Simulation summary

* non-crystalline SiO2 with 4.1 surface OH per nm², reaction O-H* + O-MoCl4* → (O)2MoCl3* + HCl (later ligand exchange; following O-H* + MoCl5 → O-MoCl4* + HCl; the grafted Mo is bonded to one O and one OH of the surface), lateral cell area of 1.45 nm²: transition-state theory on HSE06-D3(BJ)//r²SCAN+rVV10 (remark: r2SCAN+rVV10 missed its lab check on barriers; a higher saddle may lie on the way; one patch of a glass that a learned potential made; the products lie above the transition state) log10 of the rate constant of crossing the barrier in s⁻¹ (100 °C) 5.5, log10 of the rate constant of crossing the barrier in s⁻¹ (200 °C) 6.9, log10 of the rate constant of crossing the barrier in s⁻¹ (300 °C) 7.8, log10 of the rate constant of crossing the barrier in s⁻¹ (400 °C) 8.4
* Si(110) surface covered with adsorbed hydrogen, reaction Si3H8(g) + H* → SiH3* + Si2H6(g) (exchange with a surface group; the molecule's Si atom gives one of its own H atoms to the leaving group, and takes the surface's) at a surface Si atom, lateral cell area of 1.25 nm²: transition-state theory on ωB97M-V//r²SCAN+rVV10 (remark: not checked against measurements) log10 of the rate constant of crossing the barrier in s⁻¹ (from the adsorbed state, 800 °C) 4.0, log10 of the rate constant of crossing the barrier in s⁻¹ (from the adsorbed state, 1000 °C) 5.3
* otherwise clean Si0.5Ge0.5(001)-2×1, strained to the lattice of Si (−2.0%), reaction SiH2Cl* → SiHCl* + H* (decomposition of an adsorbed fragment; the group's H moves to a surface Si atom that is two bonds from its site, and its Si atom bonds to a surface Ge atom that is two bonds from its site) at the two atoms of one dimer (Si-SiH2Cl and Si-Cl), 2.36 nm² cell: transition-state theory on HSE06-D3(BJ)//r²SCAN+rVV10 (remark: r2SCAN+rVV10 missed its lab check on barriers; a state with two lone dangling bonds may have a lower, spin-polarized form; one random arrangement of the alloy; the saddle may be that of another motion) log10 of the rate constant of crossing the barrier in s⁻¹ (400 °C) 6.2, log10 of the rate constant of crossing the barrier in s⁻¹ (600 °C) 7.6, log10 of the rate constant of crossing the barrier in s⁻¹ (800 °C) 8.5, log10 of the rate constant of crossing the barrier in s⁻¹ (1000 °C) 9.1
* AlN(10-10) with NH2 on every surface Al and H on every surface N, one per atom, reaction N-H* + WF6 → N-WF5* + HF (first ligand exchange), lateral cell area of 0.93 nm²: transition-state theory on rev-vdW-DF2//r²SCAN+rVV10 (remark: r2SCAN+rVV10 missed its lab check on barriers; other bonds change too) log10 of the rate constant of crossing the barrier in s⁻¹ (from the adsorbed state, 400 °C) 8.3